{"compound": "amorphous Sb–Te–Se (53 at.% Sb, 26 at.% Te and 21 at.% Se)", "method": "r2SCAN+rVV10", "remark": "a learned potential made the glass", "density [g/cm3]": 5.741, "tensile modulus [GPa]": 21.380, "average coordination number Z": 2.753, "mean bond length [Å]": 2.821, "formation energy E_f [eV per atom]": -0.026}
{"compound": "amorphous SrAlScSiOx (Sr:Al:Sc:Si = 39:33:19:9)", "method": "a learned potential", "density [g/cm3]": 3.647, "atom density [atoms/nm³]": 68.149, "average cation CN": 5.366}